{"formula": "bare Co(0001)", "case": "surface Co atom (bonded to 9 Co, and to S of the adsorbate; 0.1 Å above the adsorbate-free surface's top heavy atom; one of 3 alike) beside reacted EtSH (split into C2H5S (on Co) and H (on Co)), coverage 1.19 per nm²", "xc": "r2SCAN+rVV10", "remark": "other products may be lower", "min. Co-Co bond distance [Å]": 2.40, "longest Co-Co bond distance [Å]": 2.59, "d(Co–S_ads) [Å]": 2.19}